Computed values

Within r2SCAN+rVV10, Ca3Sn4Te7 [R-3m] (no spin) is found to have a formation energy per atom of -0.9 eV atom⁻¹. Within r2SCAN+rVV10, Al5SbAs4 [Imm2] is found to have a formation energy per atom of -0.5 eV atom⁻¹. Within r²SCAN, cubic perovskite CaMoO3 [Pm-3m] is found to have a formation energy per atom of -2.5 eV atom⁻¹. When CaMoO3 (Pnma) is measured, the formation enthalpy is -296 kcal/mol (298 K). Within r2SCAN+rVV10, Ba7SrTi8O24 [R3m] is found to have a formation energy per atom of -3.5 eV atom⁻¹. CaIn7Sn [Cm] was studied in r²SCAN, where its formation energy per atom equals -0.2 eV atom⁻¹. Within r²SCAN, SrAu2Ga5 [P4mm] is found to have a formation energy per atom of -0.5 eV atom⁻¹. Within PBE0, ferroelectric lithium tantalate is found to have a formation energy per atom of -2.8 eV atom⁻¹. In experiments on it, the formation enthalpy is -1419.2 kJ/mol (hexagonal, 298 K). SrSmO(BO3) [R32] was studied in r²SCAN, where its formation energy per atom equals -3.3 eV atom⁻¹. Within HSE06, LaMgGeH [P-6m2] is found to have a formation energy per atom of -0.7 eV atom⁻¹. Within HSE06+D3, WMoS4 [P-6m2] is found to have a formation energy per atom of -0.9 eV atom⁻¹. beta1-Mg3In was studied in r²SCAN, where its formation energy per atom equals -0.1 eV atom⁻¹. Within r²SCAN, PdPt3 [P6_3/mmc] is found to have a formation energy per atom of 0.0 eV atom⁻¹. Within r2SCAN+rVV10, Ba2AsCl [C2/c] is found to have a formation energy per atom of -2.0 eV atom⁻¹. Within r²SCAN, Hf3Pd4Bi4 [I-42m] is found to have a formation energy per atom of -0.5 eV atom⁻¹. HoScB4 [P6/mmm] was studied in r²SCAN, where its formation energy per atom equals -0.8 eV atom⁻¹. Within r²SCAN, actinium trihydride [P6_3/m] is found to have a formation energy per atom of -0.6 eV atom⁻¹. SrZn(SCN)4 [C2] was studied in r²SCAN, where its formation energy per atom equals -0.2 eV atom⁻¹. NbMnRh6 [Fm-3m] was studied in PBE, where its formation energy per atom equals -0.3 eV atom⁻¹. Rb2SrHgSb2 [Pmc2_1] was studied in r2SCAN+rVV10, where its formation energy per atom equals -0.7 eV atom⁻¹. Within LDA, NbSbS2 [P-6m2] is found to have a formation energy per atom of -0.9 eV atom⁻¹. Zr3V2Si3C [P6_3/mcm] was studied in r²SCAN, where its formation energy per atom equals -0.9 eV atom⁻¹. Na3LuTiO5 [C2] was studied in HSE06, where its formation energy per atom equals -2.6 eV atom⁻¹. Within r²SCAN, Zn2Ge3P4 [I4_1/amd] is found to have a formation energy per atom of -0.2 eV atom⁻¹. SrMg5Sn3 [Cmcm] was studied in r²SCAN, where its formation energy per atom equals -0.3 eV atom⁻¹.